Crystal & Space group & Case & Method & Remark & Result \\
\hline
α-cristobalite SiO2(101) with 4.9 single silanols per nm² & - & band of the Si-O stretch of OH bonded to Hf and Si (mixed with the motion of the slab's own bonds; one mode per cell) at the reacting site after the step Hf-O-H* + SiCl4 → Hf-O-SiCl3* + HCl (earlier: HfCl4 binds at O-H and loses Cl as HCl, then H2O replaces the grafted group's Cl with OH, releasing HCl (three times)), 1.6 nm² cell & PBEsol & such values missed their lab check in r2SCAN+rVV10; the product may have lower forms & band position (harmonic approximation) 815 cm-1 \\
gas-phase reaction AlBr → Al + Br & - & - & a collision-limit estimate on r2SCAN-D4//PBE0-D3(BJ) & not checked against measurements & upper-limit estimate of log10(k∞ / s⁻¹) at T = 200 °C -33.0; upper-limit estimate of log10(k∞ / s⁻¹) at T = 300 °C -24.6; upper-limit estimate of log10(k∞ / s⁻¹) at T = 400 °C -18.7 \\
excess Ru atom in non-crystalline Ta36Si14N50 & - & starting positions at the largest voids, after relaxation, mean over sites & r2SCAN & not checked against measurements; a learned potential made the glass; the glass settled further at some sites & formation energy with μ_Ru = E(bulk Ru) 0.47 eV \\
Si(110):H & - & reaction PH3(g) + H* → PH2* + H2(g) (exchange with a surface group; the two bonds swap partners) at a surface Si atom, slab model with a 1.25 nm² lateral cell & r2SCAN+rVV10 & not checked against measurements & Ea from the adsorbed state 2.19 eV; TS energy vs. separated reactants 2.05 eV; reverse barrier from the adsorbed products 2.24 eV; overall energy barrier including desorption (largest rise from any state to a later one) 2.19 eV \\
O vacancy in amorphous In–Ga–Zn–O with a cation ratio In:Ga:Zn of 1:2:1 & - & EF = E_CBM, μ = ½E(O2) & HSE06 (relaxed in HSE06) & a learned potential made the glass; not checked against measurements & SD over samples of E_f,min + Em,LR, q = +2 0.32 eV \\
gas-phase ion-pair formation e⁻ + PtMe3(OH) → PtMe3⁺ + OH⁻ + e⁻ & - & - & PBE0-D3(BJ)//ωB97X-D3(BJ) & not checked against measurements & 0 K thermochemical threshold energy 7.92 eV \\
gaseous SnBrI3 & - & name: bromotriiodotin & CCSD(T)//ωB97X-D3(BJ) & not checked against measurements & vertical IE 9.67 eV; adiabatic IE 9.32 eV; EA_adiab 2.70 eV \\
the gas-phase reaction Zn(iPr)Cl → ZnHCl + propene & - & - & PBE0-D3(BJ) & not checked against measurements & ΔrH(298 K) 98.6 kJ/mol; reaction entropy at 298 K and 1 bar 150 J/(mol K) \\
an O vacancy near the interface of amorphous SiO2 on amorphous InGaZnO4 (model 2) & - & 0.4 Å into the amorphous SiO2 from interface 1 & HISS & one site in one model; shallow levels aren't counted; includes a wider rearrangement of the stack & lowest-formation-energy charge state with the Fermi level at the valence band edge of amorphous InGaZnO4 2 e; equilibrium charge state at EF = EC in a-InGaZnO4 0.00 e \\
one Ca atom on free-standing pristine monolayer 1H-NbS2 & - & where it lands, in a periodic sheet of 48 atoms & rev-vdW-DF2 & - & WF, atom side 4.72 eV \\
electron-impact fragmentation of OsS2 gas into the cation OsS⁺ and the atomic anion S⁻ & - & - & r2SCAN-D4//ωB97X-D3(BJ) & not checked against measurements; a ground state's spin is unsure & 0 K thermochemical threshold energy 11.40 eV \\
anation of [Fe(H2O)6]³⁺ by C5H8NO2⁻ in aqueous medium to yield [Fe(C5H9NO2)(OH)(H2O)4]²⁺ and H2O & - & ligand, in any protonation state: L-prolinate & ωB97M-V/C-PCM//B3LYP-D4 with no outer waters & the same calculation in ωB97M-V/SMD missed its lab check & base-10 logarithm of the binding constant K at 25 °C 38.5 \\
amorphous In-Zn-O with In:Zn = 5:1 & - & O atom (bonded to 4 In; 3.07 Å from the defect) at an O vacancy (charge +2; the missing O was bonded to 2 In and 1 Zn; nearest metals In at 1.9 Å, Zn at 2.0 Å, In at 2.2 Å, In at 3.0 Å and In at 3.2 Å) & r2SCAN & such values missed their lab check; a learned potential made the glass; the structure isn't a minimum in HSE06 & NQCC C_Q for ¹⁷O 3.07 MHz; quadrupolar asymmetry 0.49 \\
monoclinic HfO2 & P21/c & Zr on Hf's site next to interstitial O, charge 0, on the O site with 3 Hf at 2.04 to 2.14 Å, atom: Zr with 8 O at 2.08 to 2.31 Å, part of the defect & PBEsol ΔSCF on r2SCAN geometries & such values missed their lab check, which had only other elements & ΔEB(Zr 3d) relative to Zr_Hf (q = 0) 0.21 eV \\
reaction of SiH2I2 with HI to form SiHI3 and H2 in the gas phase & - & - & PBE0-D3(BJ)//ωB97X-D3(BJ) & - & reaction enthalpy ΔHr (298 K) -66.0 kJ/mol \\
SiOₓ glass (x = 1.75, simulated as Si40O70) & - & reaction Si-Si + HF → Si-F + H-Si of one molecule with one Si-Si bond, at one 2.35 Å bond picked for a low product, with the attacked Si bonded to 3 O and 1 Si, and the leaving Si to 3 O and 1 Si at angles of 106°, 111° and 113° to the bond & r2SCAN+rVV10 & this method missed its lab check on reaction energies; the glass is a bond-switching model & reaction energy relative to the gas-phase molecule and the pristine glass (negative = exothermic) -1.98 eV \\
Zn and Ti co-doped wurtzite AlN (16.7% and 16.7% of cation sites, respectively) & - & (0001) film, +3% biaxial strain, one Al32Zn8Ti8N48 SQS & r2SCAN+rVV10 & - & mean in-plane Born effective charge of Al (plane normal to c) 2.68 e; Z*33(Al), mean, with axis 3 along c 2.87 e; mean in-plane Born effective charge of Zn (plane normal to c) 1.91 e; Z*33(Zn), mean, with axis 3 along c 2.06 e; mean in-plane Born effective charge of Ti (plane normal to c) 3.49 e; Z*33(Ti), mean, with axis 3 along c 4.01 e \\
orthorhombic titanium disilicide & Fddd, no. 70 & C bound to the Ti vacancy, C in 4-fold Si coordination & r2SCAN & - & minimum C-Si distance 1.89 Å; separation between C and the nearest non-vacant Si site of the ideal lattice 1.57 Å; separation between the carbon atom and the closest vacant titanium lattice site 2.7 Å \\
amorphous WO3 with 4.1 OH/nm² (model of the native oxide on W) & - & reaction O-H* + MoCl5 → O-MoCl4* + HCl at a full inhibitor layer of butylphosphonic acid (bound by BuPO3H2 + OH* → PC4H10O3* + H2O; 1.4 per nm²), less one molecule per cell,, at a gas pressure of 10 Pa, in a 1.46 nm² simulation cell & transition-state theory on optB88-vdW//r2SCAN+rVV10 & not checked against measurements; one patch of a glass that a learned potential made; with estimated vibrations & log10 of the net rate per site in s⁻¹ at 250 °C, ignoring competing reactions 3.8; log10 of the net rate per site in s⁻¹ at 400 °C, ignoring competing reactions 2.9; log10 of the net rate per site in s⁻¹ at 550 °C, ignoring competing reactions 2.2 \\
Ga/F co-doped CaTiO3 perovskite (1 Ga replacing Ti and 1 F replacing O per 8 f.u.) & - & stress-free P1 structure, lowest-energy arrangement identified & PBEsol & not checked against measurements & lowest optical phonon frequency at q = 0 (40-atom cell, no non-analytic correction) 85 cm-1; highest zone-centre optical phonon frequency in the 40-atom cell without LO-TO splitting 800 cm-1 \\
SiHMe3 adsorbed on bare MgO(100) & - & 0.71 intact molecules per nm² & r2SCAN+rVV10 & - & substrate deformation energy E_def,sub 0.01 eV; adsorbate strain energy (distortion/interaction analysis) 0.04 eV; interaction term of the adsorption energy, with adsorbate and surface in their deformed geometries -0.53 eV; nonlocal vdW term of the adsorption energy -0.27 eV \\
gas-phase dissociation GaMe2(tBu) → GaMe(tBu) + CH3 & - & - & r2SCAN-D4//ωB97X-D3(BJ) & not checked against measurements & bond dissociation energy D_0 2.92 eV \\
amorphous InGaZnO4 generated with a cooling rate of 270 K/ps & - & O atom (bonded to 1 In, 1 Ga and 1 Zn; 1.98 Å from the defect) at interstitial H (charge +1; as a hydroxyl; nearest metals Zn at 2.3 Å, In at 2.5 Å, Zn at 2.8 Å, In at 2.9 Å and Zn at 3.1 Å) & LAK on r2SCAN geometries & such values missed their lab check; a learned potential made the glass & NQCC C_Q for ¹⁷O 4.50 MHz \\
AlN in the NaCl (B1) structure containing 4.17% magnesium and 4.17% tin on the metal sites & - & zero stress, one Al44Mg2Sn2N48 special quasirandom structure (SQS) & LDA & the same calculation in HSE06 missed its lab check & theoretical bandgap (counting any defect levels) 3.56 eV \\
OsAl & Pm-3m & interstitial N & PBEsol & not checked against measurements & relative formation energy of N (most stable site = 0) under extreme Os-rich conditions, at which a native defect forms at no energy cost 0.00 eV; relative formation energy of N (most stable site = 0) under extreme Al-rich conditions, at which a native defect forms at no energy cost 0.00 eV; formation energy relative to the most stable N site, at the midpoint of the chemical potential range 0.00 eV \\
[Ge(HO2)2(OH)3]⁻ in aqueous solution & - & trigonal bipyramidal, singlet, ligand bound by 2 O, protonated at O ×2; ligand, in any protonation state: peroxide & B3LYP-D4/C-PCM with no outer waters & - & shortest bond length d(Ge–O) between the Ge centre and the ligand 1.912 Å; longest bond length from Ge to the ligand's O 1.927 Å; shortest Ge–O(hydroxide) distance 1.813 Å; longest Ge–OH bond length 1.820 Å \\
substitutional nitrogen impurity on a host site 3.9 Å below the stepped (10-15) face of ruthenium & - & N shifts off the site during geometry optimization & rev-vdW-DF2 & - & vertical position of N above the clean surface's outermost atoms -2.22 Å; displacement Δr of N from its nominal lattice site 2.00 Å; shortest N–Ru distance 1.96 Å; partial charge on N from Bader analysis -0.96 e; largest atomic displacement in the host lattice 0.21 Å \\
gas-phase ion-pair formation e⁻ + iPrNH2 → iPr⁺ + NH2⁻ + e⁻ & - & parent molecule: isopropylamine & B2GP-PLYP-D3(BJ)//ωB97X-D3(BJ) & not checked against measurements & 0 K thermochemical threshold energy 10.18 eV \\
gas-phase ion-pair formation e⁻ + InMe(OSiH3) → InMe⁺ + SiH3O⁻ + e⁻ & - & - & r2SCAN-D4//ωB97X-D3(BJ) & not checked against measurements & 0 K thermochemical threshold energy 6.98 eV \\
hydrogenated amorphous silicon carbonitride (SiCN:H) with 39% H (modelled as Si36N22C28H54) & - & reaction Si-H + NH3 → Si-NH2 + H2 of one molecule with one Si-H bond, at one 1.49 Å bond picked for a low product, with the attacked Si bonded to 1 H, 2 N and 1 C, and the leaving H to 1 Si, with the molecule beside it, before it reacts & r2SCAN+rVV10 & the glass is a bond-switching model & internuclear distance r between the attacked silicon and the leaving hydrogen 1.49 Å; Si–N distance (attacked atom to the molecule's N) 3.50 Å; separation between the incoming molecule's N and the transferred H 1.02 Å; leaving-H to transferred-H distance 2.51 Å \\
β-gallium oxide & C2/m, no. 12 & N_O, threefold-coordinated O site with two tetrahedral Ga neighbors, neutral charge state, 1 unpaired electron, defect concentration 1 × 10²⁰ cm⁻³ & r2SCAN + T-matrix and Boltzmann transport & this method missed its lab check; leaves out scattering by the defect's spin or reorientation & avg. phonon-defect scattering rate (ΔM only, f = 1.5 THz) 0.00029 ns⁻¹; avg. phonon-defect scattering rate (ΔM only, f = 2 THz) 0.0010 ns⁻¹; avg. phonon-defect scattering rate (ΔM only, f = 3 THz) 0.0050 ns⁻¹; avg. phonon-defect scattering rate (ΔM only, f = 4 THz) 0.019 ns⁻¹; avg. phonon-defect scattering rate (ΔM only, f = 6 THz) 0.92 ns⁻¹ \\
(0001)-oriented hexagonal La2O3 with a hydroxyl-terminated surface carrying 10.0 OH sites per nm² & - & full inhibitor layer of (dimethylamino)trimethylsilane (bound by SiMe3(NMe2) + H* → SiC3H9* + C2H7N), 1.20 nm² supercell, coverage of 2.5 molecules/nm² & ωB97M-V//r2SCAN+rVV10 & r2SCAN+rVV10 missed its lab check on layers' densities and losses; the slab has a lower form; this layer may not form & mean ΔE_rxn per molecule -1.21 eV; reaction energy for returning the most weakly bound molecule to the layer -1.28 eV \\